Calculations on La substituting for Zr in ordered Hf0.5Zr0.5O2 [Pc, no. 7] (polar orthorhombic phase, Hf and Zr in alternate (001) planes, charge +1, spin 1, about C1 symmetry, nucleus: Zr with 7 O at 2.02 to 2.28 Å, 6.76 Å from the atom with the most spin) with hybrid DFT (HSE06) (remark: a lower, rearranged state exists; the defect's images may have set the spin's place; the isotropic part is numerically unsure by about 3 MHz; the isotropic part lacks core polarization) yield a principal ⁹¹Zr hyperfine value (smallest in size) of 7.41 MHz, a principal ⁹¹Zr hyperfine value (middle in size) of 8.38 MHz and a principal ⁹¹Zr hyperfine value (largest in size) of 8.94 MHz.
With hybrid DFT (HSE06), we obtain for C at an interstitial site in monoclinic ZrO2 (charge +3, spin 1/2, about C1 symmetry, nucleus: Zr with 7 O at 2.03 to 2.25 Å and 1 C at 2.65 Å, 2.65 Å from the atom with the most spin) (remark: this charge is never the stable one; the isotropic part is numerically unsure by about 3 MHz; the isotropic part lacks core polarization) a principal ⁹¹Zr hyperfine value (smallest in size) of -8.38 MHz, a principal ⁹¹Zr hyperfine value (middle in size) of -10.0 MHz and a principal ⁹¹Zr hyperfine value (largest in size) of -11.0 MHz.